When Cs2S2Se in Cmc21, no. 36 is calculated with SevenNet-0 (machine-learned potential), the G_VRH is 3.86 GPa, the E_Hill is 10.17 GPa, the Poisson's ratio (Voigt–Reuss–Hill average) is 0.318, the speed of sound (longitudinal, polycrystalline) is 2.011 km/s, the polycrystalline shear wave velocity is 1.039 km/s and the Debye temperature from elastic constants is 103.0 K.
We ran PET-OMAD-S (machine-learned potential) on Al5Co2Ta in I4/mmm, no. 139 (at p = 6 GPa) and found that its bulk modulus B_0 is 167 GPa.
We ran GGA-PBEsol on Fe6PbSi in R-3m, no. 166 and found that its mean density of states in a window of roughly ±0.2 eV centred on E_F is 0.807 states/eV per atom, its near-E_F spin polarization is -14.03 %, its maximum spin magnetic moment on a single atom is 2.457 Bohr magnetons, its magneto-crystalline anisotropy energy per atom (positive values indicate an easy axis) is 0.010 meV per atom, its K_u is 0.128 MJ/m³ and its μ_orb of the most magnetic element is 0.041 Bohr magnetons.
We ran GGA-PBEsol on Mn2RhSe4 in C2/m, no. 12 (magnetic ordering: UUD) and found that its maximum spin magnetic moment on a single atom is 2.871 Bohr magnetons, its relative total energy (ferromagnetic start = 0) is 14.00 meV per Mn atom, its mean density of states in a window of roughly ±0.4 eV centred on E_F is 0.696 states/eV per atom and its near-E_F spin polarization is -8.86 %.
When AlInS2Se in Cmc21, no. 36 (biaxially strained by +1.5% in the (010) plane) is calculated with rev-vdW-DF2, the average electron effective mass is 0.19 m0.
We ran r2SCAN meta-GGA on TiWAl10 in P312 (+1.5% biaxial strain in the (0001) plane, other dimensions held) (remark: doubtful) and found that its maximum spin magnetic moment on a single atom is 0.777 Bohr magnetons, its energy difference ΔE with respect to the unstrained lattice is 6.119 meV per atom and its avg. in-plane stress (+ = tension) is 4.041 GPa.
When AlGaTe3 in Pmm2, no. 25 is calculated with GGA-PBEsol (remark: doubtful: the gap is so narrow that the bands may be inverted), the average electron effective mass is 0.23 m0.
When PoSZr in Pnma, no. 62 is calculated with PET-MAD-S 1.6+D3(BJ) (machine-learned potential) (remark: without LO-TO splitting), the maximum zone-center phonon frequency (no LO-TO splitting) is 321 1/cm.